| Compound | Space group | System | Functional | Remark | Result | observed |
|---|---|---|---|---|---|---|
| ordered Sn0.125Si0.375Ge0.5 | Pm, monoclinic | - | HSE06 | - | calculated band gap E_g 0.86 eV | - |
| Ag3TaSe4 | P-43m, cubic | - | PBEsol | - | incompressibility 26 GPa | - |
| NbPt2 | Fd-3m, cubic | - | r2SCAN | - | D_calc 16.19 g cm⁻³; nearest-neighbor distance averaged over all atoms 2.746 angstrom; a-axis length 7.345 angstrom; average nearest-neighbor distance at the 6-coordinate Pt site 2.597 angstrom | - |
| GeBiSe3 | R-3, rhombohedral | - | r2SCAN+rVV10 | - | formation energy -0.38 eV per atom | - |
| Ra2YMoO6 | Fm-3m, cubic | - | LDA | doubtful: it includes the strain energy of another functional's geometry | formation energy -3.18 eV per atom | - |
| Nb5Pb | Cmmm | - | MACE-MPA-0 (machine-learned potential) | - | minimum optical phonon frequency ω_min at the Γ point (imaginary modes negative) 75.71 1/cm | - |
| Ag2CoAl3 | P4/mmm, tetragonal | - | r2SCAN | - | DOS near E_F (about ±0.2 eV) 0.196 states/eV per atom; near-E_F spin polarization -10.55 %; largest local magnetic moment (spin contribution) 0.942 Bohr magnetons | - |
| ordered Cd0.25Hg0.75S0.75Se0.25 | R3m, rhombohedral | - | PBEsol | doubtful | κ_L along the c axis at 300 K 0.636 W/(m K) | - |
| Cu2HgSnS2TeSe | Cm, monoclinic | - | MACE-MPA-0 (machine-learned potential) | - | v_t (polycrystal) 1.647 km s⁻¹; Debye characteristic temperature from elastic data 188.5 K | - |
| CaSn2 | P-3m1, trigonal | +1.5% uniaxial strain along [11-20] | PET-OMat-S (machine-learned potential) | - | minimum optical phonon frequency ω_min at the Γ point (imaginary modes negative) 118.8 1/cm | - |
| LuGdO4 | Cm, monoclinic | - | SevenNet-0 (machine-learned potential) | - | formation energy -2.95 eV per atom | - |
| LiMg2AlSe4 | I-4, tetragonal | - | optB88-vdW | - | incompressibility 43 GPa | - |
| ordered Mo0.75W0.25N | P-6m2, hexagonal | -0.8% uniaxial strain along [11-20] | HSE06 | - | DOS near E_F (about ±0.2 eV) 0.370 states/eV per atom; energy difference ΔE with respect to the unstrained lattice 1.142 meV per atom; σ (uniaxial, tension positive) -4.772 GPa | - |
| Ca4Cl3FAt4 | I-42m, tetragonal | - | HSE06+D3 | - | a-axis length 6.239 angstrom; unit-cell edge length c 19.05 angstrom; D_calc 5.043 g cm⁻³; nearest-neighbor distance averaged over all atoms 2.870 angstrom | - |
| Ta2W2MoN5 | P3m1, trigonal | - | PBEsol | - | volume 10.3 Å3/atom | - |
| RaMgPH | P3m1 | - | PBEsol | - | average electron effective mass 0.32 m_0 | - |
| TaRhCoCu | F-43m | - | HISS | - | calculated band gap E_g 0.00 eV | - |
| PdSiS3 | C2/m, monoclinic | - | rVV10 | - | formation energy -0.62 eV per atom | - |
| Pd | Fm-3m, cubic | +0.75% biaxial strain in the (111) plane | PBEsol | - | phonon-induced electrical resistivity parallel to the basal plane at 300 K 8.406 μΩ·cm; phonon-induced electrical resistivity in the c direction at 300 K 7.945 μΩ·cm; electron-phonon mass enhancement parameter λ 0.344; electron mean free path (EMFP) at 300 K 7.482 nm | unstrained Pd (Fm-3m): resistivity = 11 μΩ cm (bulk value), resistivity = 10.8 μΩ cm (293 K) |
| Li2H4O2BrI | Pmm2 | -0.5% uniaxial strain along [001] | HSE06 | - | calculated lowest direct bandgap 4.973 eV | - |
| ordered Na3GaAs1.5P0.5 | Cm, monoclinic | - | r2SCAN | - | D_calc 3.088 g cm⁻³; nearest-neighbor distance averaged over all atoms 2.685 angstrom; a-axis length 14.97 angstrom; unit-cell edge length b 6.289 angstrom; unit-cell edge length c 6.840 angstrom; angle between the a and c axes of the conventional cell 117.1 deg | - |
| HgIn2Te2Se2 | P2 | - | r2SCAN+D3(BJ) | - | volume 32.2 Å3/atom | - |
| CdMgZnTe3 | Cc, monoclinic | - | PBEsol | - | formation energy -0.53 eV per atom | - |
| ordered InP0.75Sb0.25 | Amm2, orthorhombic | +1.5% biaxial strain in the (100) plane | r2SCAN+D4 | - | volume 28.2 Å3/atom | - |
| Pd7Au | Fm-3m, cubic | - | optB88-vdW | - | volume 15.8 Å3/atom | - |
| InTe | Fm-3m | +2.4% biaxial strain in the (111) plane, other dimensions held | r2SCAN | - | DOS near E_F (about ±0.2 eV) 0.515 states/eV per atom; avg. Fermi velocity v_F 8.856 10⁵ m/s; energy difference ΔE with respect to the unstrained lattice 10.54 meV per atom; average of the two in-plane principal stresses (tension taken as positive) 2.167 GPa | - |
| GaSbO4 | F-43m, cubic | - | PBEsol | - | low-frequency dielectric constant 6.8 | - |
| ordered SrZr0.5Ti0.5O3 | C2/m, monoclinic | - | r2SCAN+D3(BJ)-ATM | doubtful | reciprocal of the direction-averaged inverse hole effective mass 1.968 m_0 | - |
| ordered K0.5Rb0.5F2 | Cmmm, orthorhombic | - | r2SCAN | - | maximum zone-centre vibrational frequency of the computational cell 423.9 1/cm | - |
| Lu2Hf2O7 | C2/m | - | MACE-MPA-0 (machine-learned potential) | - | Hill shear modulus 38.86 GPa; isotropic Young's modulus in the Voigt–Reuss–Hill (VRH) scheme 105.4 GPa; Hill-averaged Poisson ratio 0.356; v_L (polycrystal) 4.713 km s⁻¹; v_t (polycrystal) 2.229 km s⁻¹; Debye characteristic temperature from elastic data 297.6 K | - |
| Ti2CuAl5 | P4/mmm | - | PBEsol+SOC | - | calculated band gap E_g 0.00 eV | - |
| Rb2CdO2 | Ibam, orthorhombic | - | BEEF-vdW | - | volume 23.0 Å3/atom | - |